DFT results

1. Al2Cu4AgNi (space group R3m, No. 160), uniaxial strain ε = +1.6% along [11-20]: PET-OMat-S (machine-learned potential) E_strain 0.625 meV per atom, uniaxial tensile stress (negative in compression) 1.067 GPa
2. CoAgCaAs2 (space group I-4m2, No. 119), (001) in-plane biaxial strain of -1.5%: SevenNet-l3i5 (machine-learned potential) E_strain 2.136 meV per atom, average in-plane stress (tensile positive) -1.223 GPa
3. Sn2NiPdAg4 (space group P-4m2, No. 115), strained +1.5% in shear between [001] and [110]: DFT-PBE E_strain 0.570 meV per atom, tangential stress 0.675 GPa
4. Zr2SrBaO6 (space group Cmcm, No. 63), (001) in-plane biaxial strain of -0.8%: DFT-r2SCAN E_strain 2.016 meV per atom, average in-plane stress (tensile positive) -2.543 GPa
5. GaTlPAs (space group Pmm2, No. 25), (001) in-plane biaxial strain of -1.5%: DFT-PBEsol E_strain 3.341 meV per atom, average in-plane stress (tensile positive) -1.423 GPa
6. NbTaO5 (space group P2_1/m, No. 11), strained +2.25% in shear between [010] and [100]: SevenNet-l3i5 (machine-learned potential) E_strain 1.145 meV per atom, tangential stress 1.132 GPa
7. SnMg2SiN4 (space group I-4, No. 82), (100)-plane biaxial strain: +1.5%, cell clamped out of plane: DFT-PBE E_strain 5.279 meV per atom, average in-plane stress (tensile positive) 4.556 GPa
8. BaSrTi2O6 (space group P4/mmm), -1.5% biaxial strain in the (110) plane: rigid-ion Morse (force field) E_strain 6.342 meV per atom, average in-plane stress (tensile positive) -5.556 GPa
9. PtCoFe6 (space group P4/mmm, No. 123), (001)-plane biaxial strain: +3%, cell clamped out of plane: PET-OMat-S (machine-learned potential) E_strain 23.76 meV per atom, average in-plane stress (tensile positive) 9.867 GPa
10. mercuric sulfide (space group P6_3mc, No. 186), uniaxial strain ε = -1% along [11-20]: DFT-PBEsol E_strain 0.324 meV per atom, uniaxial tensile stress (negative in compression) -0.428 GPa
11. KLaO2 (space group R-3m), +3.6% biaxial strain in the (10-10) plane: DFT-PBE E_strain 18.51 meV per atom, average in-plane stress (tensile positive) 4.075 GPa
12. Al2Ti (space group Cmmm, No. 65), uniaxial strain ε = +0.75% along [001]: PET-OMat-S (machine-learned potential) E_strain 0.400 meV per atom, uniaxial tensile stress (negative in compression) 1.063 GPa
13. 4H-germanium, (0001) in-plane biaxial strain of -2%: PW91 E_strain 9.162 meV per atom, average in-plane stress (tensile positive) -3.160 GPa
14. ordered PbS0.75Se0.25 (space group R-3m, No. 166), strained +3% in shear between [1-100] and [0001]: DFT-PBE E_strain 3.202 meV per atom, tangential stress 1.217 GPa
15. Mg2AsCl (space group R3m), +3% biaxial strain in the (0001) plane, other dimensions held: LAK E_strain 15.28 meV per atom, average in-plane stress (tensile positive) 2.897 GPa
16. PbSe (space group Cmcm), +2.4% uniaxial strain along [100]: DFT (LDA) E_strain 2.556 meV per atom, uniaxial tensile stress (negative in compression) 1.335 GPa